First-principles data

When an O atom (bonded to 1 In and 2 Ga; 3.39 Å from the defect) at interstitial H (charge -1; as a hydroxyl; nearest metals Zn at 2.1 Å, Ga at 2.3 Å, Ga at 2.5 Å, In at 2.9 Å and In at 3.2 Å) in a-InGaZnO₄ cooled at a rate of 270 × 10¹² K/s is calculated with r²SCAN (remark: such values missed their lab check; a learned potential made the glass; metals trap two of the electrons, and in HSE06 such forms are almost never as stable as charge +1; includes a lasting rearrangement of the glass), the ¹⁷O quadrupole coupling constant (C_Q) is 6.46 MHz and the η (EFG) is 0.36. When an O atom (bonded to 4 In; 2.67 Å from the defect) at an O vacancy holding one H (charge -1; as H on metal; the missing O was bonded to 2 In and 2 Zn; nearest metals Zn at 1.8 Å, Zn at 1.9 Å, In at 2.1 Å, In at 2.5 Å and Zn at 3.6 Å) in amorphous In-Ga-Zn-O (In:Ga:Zn = 4:2:3) is calculated with LAK on r2SCAN geometries (remark: such values missed their lab check; a learned potential made the glass; it may ionize in a larger cell; metals trap two of the electrons, and in HSE06 such forms are almost never as stable as charge +1), the ¹⁷O quadrupole coupling constant (C_Q) is 1.57 MHz. When an O atom (bonded to 3 In and 1 Ga; 3.35 Å from the defect) at an O vacancy (charge 0; the missing O was bonded to 2 In and 2 Ga; nearest metals Ga at 1.5 Å, In at 1.9 Å, In at 2.3 Å, Ga at 2.5 Å and Ga at 3.4 Å) in non-crystalline In-Ga oxide of metal composition In:Ga = 1:2 is calculated with HSE06 on r2SCAN geometries (remark: such values missed their lab check; a learned potential made the glass), the ¹⁷O quadrupole coupling constant (C_Q) is -2.48 MHz. When an O atom (bonded to 2 In, 1 Ga and 1 Zn; 3.81 Å from the defect) at interstitial H (charge -1; as a hydroxyl; nearest metals Zn at 2.4 Å, In at 2.5 Å, In at 2.6 Å, In at 2.9 Å and In at 3.1 Å) in amorphous In-Ga-Zn-O (In:Ga:Zn = 5:1:3) is calculated with r²SCAN (remark: such values missed their lab check; a learned potential made the glass; it may ionize in a larger cell; metals trap two of the electrons, and in HSE06 such forms are almost never as stable as charge +1; includes a lasting rearrangement of the glass), the ¹⁷O quadrupole coupling constant (C_Q) is 0.66 MHz and the η (EFG) is 0.63.